{"formula": "K4BeAs2", "sg": "R-3m", "case": "neutral V_Be center, 49-atom cell, from the pure elements", "xc": "HSE", "remark": "doubtful: it includes the strain energy of another functional's geometry", "energy of formation [eV]": 1.39}
{"formula": "HfRhPtIn", "sg": "I-4m2", "case": "(100) surface, 8.4 Å film", "xc": "HSEsol+SOC", "remark": "doubtful: it includes the strain energy of another functional's geometry", "surface energy [J m-2]": 2.04}
{"formula": "YRuIn3", "sg": "Pm-3m", "case": "neutral In_i center, 30-atom cell, from the pure elements", "xc": "r²SCAN+SOC", "remark": "doubtful: it includes the strain energy of another functional's geometry", "energy of formation [eV]": 2.88}
{"formula": "ordered CdSn0.5Ge0.5As2", "sg": "I-4", "case": "neutral V_Cd center (site 2 of 2), 32-atom cell, from the pure elements", "xc": "LDA", "remark": "doubtful", "energy of formation [eV]": 1.98}